Computed values

At the PET-MAD-S 1.6 (machine-learned potential) level, the (11-20) surface of MgTiB4 (P6/mmm) (4.5 Å film) shows a surface formation energy of 3.24 J/m².
At the PBEsol level, a neutral vacant magnesium site (site 3 of 3) in MgZnO2 (P3m1) (48-atom simulation cell, with respect to the elemental phases) shows a formation energy of 8.28 eV.
At the LDA level, Ti2VFe3 (P-3m1) shows a highest spin magnetic moment among all atomic sites of 0.287 Bohr magnetons.
At the LAK level, the (010) CaMgF4 surface (Cmmm) (3.6 Å thick film) shows an IP of 7.26 eV.
According to PET-MAD-S 1.6 (machine-learned potential), WMoSi4 (C2/m) has a compression modulus of 196 GPa.
According to r2SCAN, the (11-20) In2NP surface (P3m1) (9.7 Å thick film) has an IP of 5.19 eV.
According to HSE06, CsK3Cl4 (Pm-3m) has a calculated largest eigenvalue gap in the neighborhood of the Fermi level of 5.822 eV and a calculated energy gap between occupied and unoccupied states of 5.822 eV.
At the PBEsol level, a neutral Si-on-W antisite in NbW2Si6 (C222) (36-atom cell) shows an average DOS within approximately ±0.4 eV of the Fermi level of 0.313 states/eV per atom.